cyclo-CH<sub>2</sub>CH<sub>2</sub>CH<sub>2</sub>CHCH_ads at the Mo(321) surface / RPBE//rev-vdW-DF2 (remark: the same calculation in rev-vdW-DF2 missed its lab check on binding energies) / ΔG of adsorption at 200 °C and a pressure of 10 Pa, harmonic adsorbate model: 0.44 eV / ΔG of adsorption at 300 °C and a pressure of 10 Pa, harmonic adsorbate model: 0.71 eV / ΔG of adsorption at 400 °C and a pressure of 10 Pa, harmonic adsorbate model: 0.97 eV
gaseous RhBr, name: rhodium monobromide / binary-encounter-Bethe (BEB) theory on Hartree-Fock orbitals with an ωB97M-V threshold (remark: not checked against measurements; its ionization threshold is unsure; Hartree-Fock's electronic state may differ from DFT's) / peak electron-impact total ionization cross section (TICS): 10.3 Å² / energy of the electron-impact ionisation cross-section maximum: 64 eV
the reaction Al(CH3CH(CH2)CH3)2I* → Al(CH3CH(CH2)CH3)2* + I* on Al-terminated Al3Ta(110) / rev-vdW-DF2 (remark: this method puts whole depositions too far uphill) / surface reaction energy ΔE, each adsorbate in its own cell: 0.07 eV
extra Rh atom in fluorosilicate glass (SiOF) with 7% F, for q = 0, averaged over cells with only the lowest-energy site of each counted / DD-PBE0 on r2SCAN geometries (remark: not checked against measurements; the glass is a bond-switching model) / E<sub>sol</sub> (ref. free Rh atom): -0.04 eV
NH<sub>2</sub>- and NH-covered beta-phase Si<sub>3</sub>N<sub>4</sub>(0001) (6.0 and 6.0 per nm², respectively), surface N atom (bonded to H and Si, and to Si of the adsorbate; donating an H bond to N; level with the adsorbate-free surface's top heavy atom) beside the adsorbed product of the step N-SiCl3* + H → N-SiCl2* + HCl (earlier: SiCl4 binds at N-H and loses Cl as HCl), adsorbed at a surface density of 0.67 × 10¹⁴ per cm² / PBEsol ΔSCF on r2SCAN+rVV10 geometries (remark: its lab check passed, but had no case like this; the product may have lower forms) / N 1s core ionization energy (relative to the vacuum level of the surface with no adsorbate, calibrated using one experimental peak): 401.70 eV / N 1s chemical shift referenced to the substrate's own N 1s line: 1.14 eV
In<sub>3</sub>Ir [P4<sub>2</sub>/mnm], r²SCAN geometry / PBEsol + Boltzmann transport with a constant relaxation time (remark: the same calculation in r2SCAN missed its lab check on Hall coefficients for a constant mean free path; the mean Hall coefficient's sign depends on the scattering that is assumed) / 295 K ordinary Hall coeff. (low field, B along a, − for electrons, + for holes): -0.315 ×10⁻¹⁰ m³/C / R<sub>H</sub> (ordinary, B → 0, B ∥ c, T = 295 K, negative if electron-like): -22.8 ×10⁻¹⁰ m³/C / direction-averaged ordinary low-field Hall coefficient R<sub>H</sub> at 295 K (negative for electrons): -7.80 ×10⁻¹⁰ m³/C
am-InGaZnO<sub>4</sub>, O atom (bonded to 3 In; 2.70 Å from the defect) at interstitial H (charge -1; as a hydroxyl; nearest metals Zn at 2.4 Å, Ga at 2.4 Å, Zn at 2.7 Å, In at 3.1 Å and In at 3.3 Å) / LAK on r2SCAN geometries (remark: such values missed their lab check; a learned potential made the glass; metals trap two of the electrons, and in HSE06 such forms are almost never as stable as charge +1; includes a lasting rearrangement of the glass) / C_Q(¹⁷O): 4.02 MHz
zinc-blende AlAs [F-43m], interstitial Cu, charge +1 / HSE06 / onsite force constant Φ<sub>ii</sub> of the copper atom along any direction: 2.7 eV/Å²